Computed values

Compound	Space group	Theory	Result
C13H12HgN8	#2	r2SCAN+rVV10	mean Bader basin volume (Hg) 20.1 Å³; mean Bader basin volume (C) 10.0 Å³; mean Bader basin volume (N) 14.2 Å³; mean Bader basin volume (H) 6.4 Å³
FeO6OsSr	#149	r2SCAN+U	mean Bader basin volume (Sr) 17.8 Å³; mean Bader basin volume (Fe) 7.6 Å³; mean Bader basin volume (Os) 9.4 Å³; mean Bader basin volume (O) 14.8 Å³
C14H24LiP	#2	r2SCAN+rVV10	electron mass (at 5° from the normal to the bc plane) 1.1 m_e; electron mass (at 12° from [011]) 1.2 m_e; electron mass (at 5° from [01−1]) 2.2 m_e
Cu4NiSc	#216	r2SCAN	field gradient Vzz (Sc) 0.00 ×10²¹ V/m²; field gradient Vzz (Ni) 0.00 ×10²¹ V/m²; field gradient Vzz (Cu) -2.92 ×10²¹ V/m²; field gradient's asymmetry (Cu) 0.00; quadrupole coupling size (Cu) 15.5 MHz; highest NQR line (Cu) 7.77 MHz